DFT results

| crystal | space group | system | theory | remark | result |
|---|---|---|---|---|---|
| FePtPdNi | R3m | (11-20) slab, thickness t = 5.3 Å | PBEsol | - | average nearest-neighbor distance 2.488 Å; extent of the slab's atomic coordinates along the surface normal 4.030 Å; shortest interatomic distance 2.433 Å |
| In2B2As3Sb | Cm | (010) slab, thickness t = 7.4 Å | PBEsol | - | surface energy γ 0.4 J/m2 |
| Y4N2S2Se | C2/m | point defect v_N^0, calculated in a cell of 27 atoms | LDA | - | calculated largest gap near EF 1.225 eV; calculated gap between the highest occupied and lowest unoccupied levels 0.000 eV |
| YCo2P2 | P-3m1 | point defect v_P^0, vs. pure elements, 30 atoms/cell | HSE06 | doubtful: it includes the strain energy of another functional's geometry | E_form 4.3 eV |
| InCu3Au4Sn4 | C2/m | (100) surface, 13.2 Å film | r2SCAN | - | density of states N(E) averaged over approximately EF ± 0.2 eV 0.346 states/eV per atom |
| Rb2ThAg2Se4 | C2/m | - | SevenNet-l3i5 (machine-learned potential) | - | compression modulus 25 GPa |
| Ta2WMoS8 | P-6m2 | - | OFR2 | - | density of states N(E) averaged over approximately EF ± 0.4 eV 0.340 states/eV per atom |
| CsCr5S8 | C2/m | - | HSE06 | not the ground state | calculated largest gap near EF 1.684 eV; calculated gap between the highest occupied and lowest unoccupied levels 1.684 eV; largest single-site spin moment (m_max) 3.000 μB |
| HfNiGe | F-43m | (110) surface, 12.3 Å film | vdW-DF3-opt2 | - | conduction band minimum below the vacuum level 4.3 eV |
| Cs2ZnSnTe2Se2 | C2 | - | r2SCAN | doubtful | effective mass of electrons 0.54 mₑ |
| TlIO3 (thallous iodate) | R3m | point defect v_Tl^0, vs. pure elements, 45 atoms/cell | PBEsol | - | E_form 2.6 eV |
| Sc4SnSe2S | Imma | - | HISS | - | density of states N(E) averaged over approximately EF ± 0.4 eV 0.328 states/eV per atom; Sc4SnSe3–Sc4SnS3 mixing energy (Cmmm endmembers as reference) 18.89 meV per atom |
| Cu2O3 | Fdd2 | (010) surface, 14.9 Å film | PBEsol | - | surface energy γ 1.2 J/m2 |
| Fe2CoPt | I-4m2 | - | PBEsol | - | formation energy -0.1 eV/atom |
| Ni9Si2Sb | P4/mmm | neutral Sb vacancy, 48-atom cell, from the pure elements | PET-OMat-S (machine-learned potential) | - | E_form 1.9 eV |
| HfIrCuAl | F-43m | (110) slab, thickness t = 8.8 Å | PBEsol | - | density of states N(E) averaged over approximately EF ± 0.2 eV 0.567 states/eV per atom |
| MnCrIr6 | P-6m2 | - | SCAN+rVV10 | - | magnetic moment 0.4 μB/atom |
| MgGa2SiN4 | I-42m | - | PBEsol | - | formation energy -0.9 eV/atom |
| ordered Sr0.5Ca2.5V2O7 | Amm2 | - | HSE06 | doubtful: it includes the strain energy of another functional's geometry | Sr3V2O7–Ca3V2O7 mixing energy (I4/mmm endmembers as reference) 7.528 meV per atom |
| Cd4ZnSe2Te3 | R3m | (11-20) surface, 4.4 Å film | HSE06 | - | ionization potential (IP) 6.1 eV |
| NiIn6Bi2 | P-62m | (10-10) slab, thickness t = 6.9 Å | HSE06 | doubtful: it includes the strain energy of another functional's geometry | surface energy γ 0.3 J/m2 |
| BaV2F6 | P-31m | (11-20) slab, thickness t = 11.0 Å | r2SCAN | not the ground state | magnetic moment 0.7 μB/atom |
| FeGe2 (iron digermanide) | I4/mcm | point defect Re_Ge, 1 in every 16 substituted | PBEsol+DMFT | - | largest local d moment surviving at long times in the paramagnet 1.035 μB; maximum short-time (τ = 0) d-shell moment 1.942 μB |
| CsCl-type PdIn | - | point defect Ti_In, x_Ti = 12.5% | PBEsol | - | a-axis length 3.233 Å; average nearest-neighbor distance at the 8-coordinate dopant site 2.725 Å; ΔV_atom/V_atom -1.265 % |